First-principles data

Formula	Space group	System	Functional	min[E_CB2(k) − E_CB1(k)] for k near the CBM (HSE06, up to 5 eV) [eV]	HSE06 mean hole effective mass mh* [m_e]	Hole mass mh along the lowest-mass direction with the HSE06 hybrid functional [m_e]	HSE06 hole effective mass along the heaviest direction [m_e]	Hole density-of-states effective mass (HSE06) [m_e]	Assured hole DOS mass mdh calculated with the HSE06 hybrid functional [m_e]
SrCaPb2S4	P4mm	carriers: both	a calculation of masses (PBEsol's bands fitted to HSE06's, with spin-orbit coupling)	0.13	0.23	0.16	4.20	1.04	1.04